We ran DFT (r2SCAN) on a sheet of PbSnI6 (R3) (2 layers) and found that its calculated band gap is 1.07 eV.
We ran DFT (PBE) on the (11-20) h-tungsten(VI) oxide surface (P6/mmm, No. 191) (12.4 Å thin film) and found that its calculated band gap is 0.18 eV. When WO3 (hexagonal, P6/mmm) is measured, the optical gap is 3.17 eV (nanostructure, hydrothermal nanosheet film grown with 20% ethanol, UV-Vis Tauc plot).
When SnGe (P-3m1) is calculated with r2SCAN+D3(BJ), the calculated band gap is 0.00 eV.
We ran DFT (PBEsol) on a (0001) surface slab of Hf-Sn compound HfSn2 (thickness: approx. 13 Å) and found that its calculated band gap is 0.00 eV.
We ran DFT (r2SCAN) on Ca3S2Se (P-6m2) and found that its calculated band gap is 2.32 eV.
We ran PBE+D3(BJ) on CuPt-ordered GaAlAs2 (R3m) and found that its calculated band gap is 0.61 eV.
We ran DFT (PBE) on a two-dimensional structure of SbVTe3Se and found that its calculated band gap is 0.00 eV.
We ran DFT (PBEsol) on a (001) surface slab of Ga-Al compound GaAl4 (roughly 12 Å in thickness, a {311} face of the cubic parent, outermost aluminum substituted with zinc) and found that its calculated band gap is 0.00 eV.